crystal; case; theory; remark; result
adsorbed SiF on tetragonal WSi₂(112) (Si termination, 12.9 O/nm² preadsorbed); periodic surface cell of 1.24 square nanometres; optB88-vdW//rev-vdW-DF2; "the same calculation in rev-vdW-DF2 missed its lab check on clean surfaces; the surface itself rearranges; the layer rearranges into a higher form than its reference, and a lower one may exist; may include a further rebuilding of the surface"; "ΔE_f (vs. HF(g), SiH₄(g), H₂(g)) -0.10 eV; change in adsorption energy relative to the clean surface (positive = weaker binding) 1.08 eV"
Hf(CH₃NCH₂) adsorbed on the Si-terminated HfSi(210) surface (b < c < a); -; RPBE//rev-vdW-DF2; the same calculation in rev-vdW-DF2 missed its lab check; formation energy referenced to solid Hf and gas-phase CH₄, NH₃ and H₂ 2.68 eV
Rh(cyclo[CCHCHCHCH])(CH₂CHCHCH₂) surface species on (100)-oriented rhodium; -; optB88-vdW//rev-vdW-DF2; "the same calculation in rev-vdW-DF2 missed its lab check; an adsorbate's ring lies on the surface, and has nearly left its metal"; formation energy relative to Rh(s), CH₄(g) and H₂(g) 6.86 eV
one F atom replacing one O atom in a-InGaZnO₄ cooled at a rate of 270 K ps⁻¹; average over sites, Fermi energy at the conduction band bottom, with respect to ½F₂ and ½O₂; HSE06 (relaxed in HSE06); "a learned potential made the glass; not checked against measurements; some of its traps are shallow in r2SCAN, and may ionise in a larger cell"; E_form, charge state -1 0.36 eV
adsorbed CH₃CHCHC on silicon-terminated MoSi₂(101̄1) (hexagonal polymorph); -; optB88-vdW//rev-vdW-DF2; the same calculation in rev-vdW-DF2 missed its lab check; formation energy relative to CH₄(g) and H₂(g) 3.66 eV
Pt(CH3)3Cp adsorbed on Si-terminated PtSi(011) (axes b < a < c) precovered with 3.8 CH3 per nm²; 1.58 nm² cell; rev-vdW-DF2; this method missed its lab check on clean surfaces; formation energy (against Pt(CH3)3Cp(g)) -1.57 eV
SiHCl₂ adsorbed on the Si-terminated TaSi₂(101̄2) surface pre-covered by 9.2 Cl nm⁻²; periodic surface cell of 1.53 square nanometres; r2SCAN+rVV10//rev-vdW-DF2; "the same calculation in rev-vdW-DF2 missed its lab check on clean surfaces; the surface itself rearranges; the layer rearranges into a higher form than its reference, and a lower one may exist; an adsorbed state may be short-lived; the layer has a lower arrangement that the search missed; may include a further rebuilding of the surface; the layer is metastable"; "ΔE_f (vs. HCl(g), SiH₄(g), H₂(g)) -0.96 eV; change in adsorption energy relative to the clean surface (positive = weaker binding) 1.61 eV"
a Si vacancy near the interface of SiO2 on Si0.75Ge0.25(001) strained to Si; 0.9 Å into the Si0.75Ge0.25 from interface 1, at a site bonded to 2 O + 2 Si, Fermi level at the VBM of Si0.75Ge0.25, against Si; r²SCAN; "one site in one model; the defect moves or rebonds away from this site; includes a wider rearrangement of the stack; not checked against measurements"; E_form(q = -1) 1.93 eV
substitutional C at the Si site near the interface between SiO₂ and the polar faces of 4H-SiC; 1.3 Å into the amorphous SiO2 from interface 2, the C face, (000-1), of 4H-SiC against SiO2, at a site bonded to 4 O, Fermi level at the VBM of 4H-SiC, against graphite and Si; HSE06; "one site in one model; includes a wider rearrangement of the stack; involves a charge that breaks a bond of the interface's own; not checked against measurements"; E_form(q = -2) 11.35 eV
Ru(PF₃)₂ adsorbed on the Al/Ru termination of RuAl(110); -; r2SCAN+rVV10//rev-vdW-DF2; "the same calculation in rev-vdW-DF2 missed its lab check; a pose with a barely broken bond is lower; some starts fell apart, so it may be short-lived; the slab's lower magnetic state isn't used"; formation energy referenced to solid Ru and gas-phase HF, PH₃ and H₂ -5.35 eV
adsorbed CF₃CO on Ir(100); -; rev-vdW-DF2; this method missed its lab check; E_f (vs. H₂O(g), CH₄(g), HF(g), H₂(g)) 3.15 eV
SiH₃SiHSiH₃/CoSi₂(111) (Si termination, CO precoverage 3.6 nm⁻²); periodic surface cell of 1.12 square nanometres; RPBE//rev-vdW-DF2; "the same calculation in rev-vdW-DF2 missed its lab check on clean surfaces; an adsorbed state may be short-lived"; formation energy relative to SiH₄(g) and H₂(g) 0.40 eV